First-principles data

Compound; Space group; Case; Method; Remark; Result
TaNbWMo; F-43m; -; PBEsol; -; average volume per atom 16.4 Å3/atom
Na3VO4; P-43m; -; mBEEF; -; average volume per atom 14.7 Å3/atom
TaW₂Ga; P4/mmm; -; WC; -; "average DOS within approximately ±0.2 eV of the Fermi level 0.701 states/eV per atom; mean magnitude of the group velocity on the Fermi surface 3.566 10⁵ m/s"
TiSHI; R3m; -; LDA; -; "hole effective mass (harmonic mean over directions) 1.484 mₑ; shear modulus (VRH average) 33.33 GPa; polycrystalline Young's modulus (Hill) 83.62 GPa; elastic stiffness coefficient c11 185.8 GPa; elastic stiffness coefficient c12 50.51 GPa"
La₂AlTe; P4/mmm; -; PBEsol; without LO-TO splitting; highest optical phonon frequency at Γ 199 cm⁻¹
ordered Cd₀.₆Hg₀.₄Se; R3m; biaxially strained by -0.5% in the (101̄0) plane; PBEsol+D3(BJ); -; "energy difference ΔE with respect to the unstrained lattice 0.240 meV/atom; average in-plane stress (tensile positive) -0.294 GPa"
LiGeP; R3m; -; WC; doubtful: it includes the strain energy of another functional's geometry; ΔHf -0.34 eV per atom
ZnSc₂SnN₄; I4̄; -; r2SCAN+D3(BJ); -; me* 0.52 mₑ
Y2Ni6B; Fm-3m; -; LDA; -; average DOS within approximately ±0.2 eV of the Fermi level 0.690 states/eV per atom
W₂Mo₂SeS₇; P1; -; PET-OMat-S+D3(BJ) (machine-learned potential); -; average volume per atom 17.9 Å3/atom
VMoN2; P312; -; r2SCAN; -; average volume per atom 9.3 Å3/atom
In₂BP₃; I4̄m2; -; PBEsol; -; lowest ω_opt(Γ) (< 0 if imaginary) 51.69 cm⁻¹
Th₂N₂Se; P3̄m1; -; HSE06; -; computed Eg 2.34 eV
MnIr₃Al₂; P3̄m1; -; PBEsol; -; "average DOS within approximately ±0.4 eV of the Fermi level 0.350 states/eV per atom; spin polarisation of the electronic states near the Fermi level 74.82 %; largest on-site spin moment 3.409 Bohr magnetons"
ScMgPt₂Al; I4̄m2; -; SevenNet-0 (machine-learned potential); -; lowest ω_opt(Γ) (< 0 if imaginary) 35.18 cm⁻¹
Zr₂PtS₆; P3̄m1; +3% uniaxial strain parallel to [11̄00]; rVV10; -; average volume per atom 22.1 Å3/atom